Crystal & Symmetry & Case & Method & Result \\
\hline
Pt2NiCuAl2 & R3m & +2.25% shear strain between [1-100] and [11-20] & PBEsol & lowest Γ-point phonon frequency excluding acoustic modes (imaginary reported as negative) 57.48 cm^-1 \\
AgSbTe & C2/c & - & PBEsol & lowest Γ-point phonon frequency excluding acoustic modes (imaginary reported as negative) 32.96 cm^-1 \\
Ni2CuSn & I4/mmm & +2% biaxial strain in the (001) plane & LDA & lowest Γ-point phonon frequency excluding acoustic modes (imaginary reported as negative) 154.8 cm^-1 \\
Cu6SnTeSe4S4 & Imm2 & - & PBEsol & lowest Γ-point phonon frequency excluding acoustic modes (imaginary reported as negative) -32.75 cm^-1 \\
ordered Hg0.2Zn0.8Se0.6Te0.4 & Imm2 & - & r2SCAN & lowest Γ-point phonon frequency excluding acoustic modes (imaginary reported as negative) 21.74 cm^-1; average lattice thermal conductivity at 300 K 2.222 W/m·K; Tr(κ_L)/3 at 300 K with zero isotopic mass variance 2.272 W/m·K \\
NbFeCoSi & F-43m & - & PBEsol & lowest Γ-point phonon frequency excluding acoustic modes (imaginary reported as negative) 210.2 cm^-1 \\
tetragonal rutile VO2 & - & -1% uniaxial strain along [110] & PBEsol & lowest Γ-point phonon frequency excluding acoustic modes (imaginary reported as negative) -256.6 cm^-1 \\
Ti4Ru & I4/m & - & HSE06 & lowest Γ-point phonon frequency excluding acoustic modes (imaginary reported as negative) 80.56 cm^-1 \\